DFT (r2SCAN) gives monoclinic Ca3PtZn3 intermetallic [#12] a hyperbolic spectral bandwidth Δ(ħω) of 0.00 eV and an avg. Im ε_inter for λ from 800 to 2500 nm of 35.
DFT (r2SCAN) gives Ba2Ag4Zn3Al [P-4m2] a hyperbolic spectral bandwidth Δ(ħω) of 0.00 eV and an avg. Im ε_inter for λ from 800 to 2500 nm of 44.
DFT (r2SCAN) predicts that tetragonal MoIr5Ga4 intermetallic [#123] has a hyperbolic spectral bandwidth Δ(ħω) of 0.00 eV and an avg. Im ε_inter for λ from 800 to 2500 nm of 40.
DFT (r2SCAN) gives tetragonal Nb9Pt4Ga intermetallic [#140] a hyperbolic spectral bandwidth Δ(ħω) of 0.00 eV and an avg. Im ε_inter for λ from 800 to 2500 nm of 66.
DFT (r2SCAN) gives monoclinic PdAuGa2 intermetallic [#12] a hyperbolic spectral bandwidth Δ(ħω) of 0.28 eV and an avg. Im ε_inter for λ from 800 to 2500 nm of 20.
DFT (r2SCAN) predicts that orthorhombic Mg6InGa2 intermetallic [#71] has a hyperbolic spectral bandwidth Δ(ħω) of 0.00 eV and an avg. Im ε_inter for λ from 800 to 2500 nm of 64.
DFT (r2SCAN) gives La5MgGa4 [P4/mmm] a hyperbolic spectral bandwidth Δ(ħω) of 0.00 eV and an avg. Im ε_inter for λ from 800 to 2500 nm of 45.
DFT (r2SCAN) predicts that hexagonal Ag3Au3Zn10 intermetallic [#189] has a hyperbolic spectral bandwidth Δ(ħω) of 0.00 eV and an avg. Im ε_inter for λ from 800 to 2500 nm of 76.
DFT (r2SCAN) predicts that orthorhombic Ca5Bi intermetallic [#65] has a hyperbolic spectral bandwidth Δ(ħω) of 0.00 eV and an avg. Im ε_inter for λ from 800 to 2500 nm of 21.
r2SCAN+rVV10 gives monoclinic Y6Sb3TeSe2 [#12] a hyperbolic spectral bandwidth Δ(ħω) of 0.00 eV and an avg. Im ε_inter for λ from 800 to 2500 nm of 3.5.
DFT (r2SCAN) predicts that Ca2Cu5Si3 [Ibam] has a hyperbolic spectral bandwidth Δ(ħω) of 0.00 eV and an avg. Im ε_inter for λ from 800 to 2500 nm of 48.
DFT (r2SCAN) gives orthorhombic Pd3Zn2Al intermetallic [#65] a hyperbolic spectral bandwidth Δ(ħω) of 0.00 eV and an avg. Im ε_inter for λ from 800 to 2500 nm of 12.
DFT (r2SCAN) predicts that tetragonal Y4ScMg intermetallic [#123] has a hyperbolic spectral bandwidth Δ(ħω) of 0.00 eV and an avg. Im ε_inter for λ from 800 to 2500 nm of 28.
DFT (r2SCAN) gives orthorhombic BaAu intermetallic [#63] a hyperbolic spectral bandwidth Δ(ħω) of 0.00 eV and an avg. Im ε_inter for λ from 800 to 2500 nm of 17.
DFT (r2SCAN) predicts that Fe2Co3Ge [P-3m1] has a hyperbolic spectral bandwidth Δ(ħω) of 0.00 eV and an avg. Im ε_inter for λ from 800 to 2500 nm of 15.
DFT (r2SCAN) gives orthorhombic Y4PtCu3 intermetallic [#25] a hyperbolic spectral bandwidth Δ(ħω) of 0.00 eV and an avg. Im ε_inter for λ from 800 to 2500 nm of 41.
DFT (r2SCAN) predicts that tetragonal V3Fe intermetallic [#123] has a hyperbolic spectral bandwidth Δ(ħω) of 0.00 eV and an avg. Im ε_inter for λ from 800 to 2500 nm of 48.
DFT (r2SCAN) predicts that tetragonal nickel tin arsenide (Ni12Sn3As) [#123] has a hyperbolic spectral bandwidth Δ(ħω) of 0.00 eV and an avg. Im ε_inter for λ from 800 to 2500 nm of 61.
r2SCAN+rVV10 gives rhombohedral gold tin arsenide (AuSn4As3) [#160] a hyperbolic spectral bandwidth Δ(ħω) of 0.16 eV and an avg. Im ε_inter for λ from 800 to 2500 nm of 15.
DFT (r2SCAN) gives D011 NiAl3 a hyperbolic spectral bandwidth Δ(ħω) of 0.00 eV and an avg. Im ε_inter for λ from 800 to 2500 nm of 41.
DFT (r2SCAN) predicts that orthorhombic Zr6WRh5 intermetallic [#71] has a hyperbolic spectral bandwidth Δ(ħω) of 0.00 eV and an avg. Im ε_inter for λ from 800 to 2500 nm of 39.
DFT (r2SCAN) predicts that tetragonal lanthanum cobalt nickel carbide (La2CoNiC) [#123] has a hyperbolic spectral bandwidth Δ(ħω) of 0.00 eV and an avg. Im ε_inter for λ from 800 to 2500 nm of 29.
DFT (r2SCAN) predicts that hexagonal SrMgAl4 intermetallic [#191] has a hyperbolic spectral bandwidth Δ(ħω) of 0.00 eV and an avg. Im ε_inter for λ from 800 to 2500 nm of 19.
DFT (r2SCAN) predicts that monoclinic lanthanum platinum silicide (LaPt3Si2) [#12] has a hyperbolic spectral bandwidth Δ(ħω) of 0.00 eV and an avg. Im ε_inter for λ from 800 to 2500 nm of 49.
DFT (r2SCAN) gives hexagonal hafnium zinc tin carbide (Hf4ZnSnC2) [#187] a hyperbolic spectral bandwidth Δ(ħω) of 0.00 eV and an avg. Im ε_inter for λ from 800 to 2500 nm of 34.
DFT (r2SCAN) predicts that Zr2TaPt [P4/mmm] has a hyperbolic spectral bandwidth Δ(ħω) of 0.00 eV and an avg. Im ε_inter for λ from 800 to 2500 nm of 43.
DFT (r2SCAN) predicts that orthorhombic YSc3Au2 intermetallic [#26] has a hyperbolic spectral bandwidth Δ(ħω) of 0.00 eV and an avg. Im ε_inter for λ from 800 to 2500 nm of 26.
DFT (r2SCAN) gives orthorhombic La6ScAg5 intermetallic [#65] a hyperbolic spectral bandwidth Δ(ħω) of 0.00 eV and an avg. Im ε_inter for λ from 800 to 2500 nm of 46.
DFT (r2SCAN) gives ScFe3Si2 [P6/mmm] a hyperbolic spectral bandwidth Δ(ħω) of 0.00 eV and an avg. Im ε_inter for λ from 800 to 2500 nm of 45.
DFT (r2SCAN) predicts that orthorhombic Co2Ni intermetallic [#71] has a hyperbolic spectral bandwidth Δ(ħω) of 0.00 eV and an avg. Im ε_inter for λ from 800 to 2500 nm of 39.
DFT (r2SCAN) gives monoclinic La2Rh2Ga3 intermetallic [#12] a hyperbolic spectral bandwidth Δ(ħω) of 0.00 eV and an avg. Im ε_inter for λ from 800 to 2500 nm of 35.
DFT (r2SCAN) gives trigonal MgRh3In2 intermetallic [#164] a hyperbolic spectral bandwidth Δ(ħω) of 0.00 eV and an avg. Im ε_inter for λ from 800 to 2500 nm of 25.